Calculated properties

r2SCAN meta-GGA predicts that an O atom (bonded to 3 In at 2.09 to 2.18 Å) in glassy InGaZnO<sub>4</sub> (sample 8, generated by quenching, no defect introduced) (remark: such values missed their lab check; a learned potential made the glass) has a quadrupole coupling C_Q of ¹⁷O of 5.08 MHz and a field-gradient asymmetry η of 0.20. r2SCAN meta-GGA predicts that an O atom (bonded to 1 In, 1 Ga and 1 Zn; 3.62 Å from the defect) at an O vacancy holding one H (charge -1; as H on metal; the missing O was bonded to 2 Ga and 1 Zn; nearest metals In at 1.8 Å, Zn at 2.1 Å, Ga at 2.7 Å, In at 3.0 Å and Ga at 3.1 Å) in a-In–Ga–Zn–O with cation ratio In:Ga:Zn = 1:1:2 (remark: such values missed their lab check; a learned potential made the glass; it may ionize in a larger cell; metals trap two of the electrons, and in HSE06 such forms are almost never as stable as charge +1) has a quadrupole coupling C_Q of ¹⁷O of 4.58 MHz and a field-gradient asymmetry η of 0.18. HSE06 on r²SCAN geometries predicts that an O atom (bonded to 2 In and 2 Zn; to 2 In and 1 Zn without the defect; 2.86 Å from the defect) at interstitial H (charge -1; as H on metal; nearest metals In at 2.0 Å, In at 2.0 Å, Zn at 2.8 Å, In at 2.9 Å and In at 3.8 Å) in amorphous In-Zn-O with In:Zn = 1:1 (remark: such values missed their lab check; a learned potential made the glass; usually not the lowest form at this charge) has a quadrupole coupling C_Q of ¹⁷O of 3.75 MHz. HSE06 on r²SCAN geometries predicts that an O atom (bonded to 1 Ga and 3 Zn; 2.85 Å from the defect) at an O vacancy holding one H (charge -1; as H on metal; the missing O was bonded to 1 Ga and 2 Zn; nearest metals Zn at 1.6 Å, Zn at 1.7 Å, Zn at 2.1 Å, Zn at 2.2 Å and Zn at 3.3 Å) in a-In–Ga–Zn–O with cation ratio In:Ga:Zn = 1:1:4 (remark: such values missed their lab check; a learned potential made the glass; it may ionize in a larger cell; metals trap two of the electrons, and in HSE06 such forms are almost never as stable as charge +1; includes a lasting rearrangement of the glass) has a quadrupole coupling C_Q of ¹⁷O of 2.43 MHz. LAK on r²SCAN geometries gives an O atom (bonded to 3 In and 1 Ga; 3.03 Å from the defect) at interstitial H (charge -1; as H on metal; nearest metals In at 1.9 Å, In at 2.2 Å, In at 2.6 Å, In at 3.2 Å and In at 3.3 Å) in a-In–Ga–Zn–O with cation ratio In:Ga:Zn = 10:1:1 (remark: such values missed their lab check; a learned potential made the glass; usually not the lowest form at this charge; the sign means little, as η is near 1) a quadrupole coupling C_Q of ¹⁷O of -2.24 MHz. r2SCAN meta-GGA gives an O atom (bonded to 3 In and 1 Ga; 3.12 Å from the defect) at an O vacancy (charge 0; the missing O was bonded to 1 In and 2 Ga; nearest metals Ga at 1.4 Å, Ga at 1.6 Å, In at 2.6 Å, In at 3.8 Å and In at 3.9 Å) in amorphous In-Ga oxide (In:Ga = 1:1) (remark: such values missed their lab check; a learned potential made the glass) a quadrupole coupling C_Q of ¹⁷O of 4.68 MHz and a field-gradient asymmetry η of 0.26. LAK on r²SCAN geometries gives an O atom (bonded to 2 In and 2 Zn; 3.13 Å from the defect) at an O vacancy (charge 0; the missing O was bonded to 1 In and 3 Zn; nearest metals Zn at 1.7 Å, Zn at 1.9 Å, In at 2.2 Å, Zn at 2.4 Å and Zn at 3.1 Å) in amorphous In-Zn-O with In:Zn = 1:3 (remark: such values missed their lab check; a learned potential made the glass; it may ionize in a larger cell; the sign means little, as η is near 1) a quadrupole coupling C_Q of ¹⁷O of -3.06 MHz. r2SCAN meta-GGA gives an O atom (bonded to 3 In; 3.89 Å from the defect) at an O vacancy holding one H (charge -1; as H on metal; the missing O was bonded to 1 Ga and 2 Zn; nearest metals Zn at 1.6 Å, Ga at 1.6 Å, Zn at 2.2 Å, Zn at 2.6 Å and In at 3.3 Å) in a-In–Ga–Zn–O with cation ratio In:Ga:Zn = 2:1:1 (remark: such values missed their lab check; a learned potential made the glass; the structure isn't a minimum in HSE06; it may ionize in a larger cell; metals trap two of the electrons, and in HSE06 such forms are almost never as stable as charge +1) a quadrupole coupling C_Q of ¹⁷O of 5.41 MHz and a field-gradient asymmetry η of 0.45.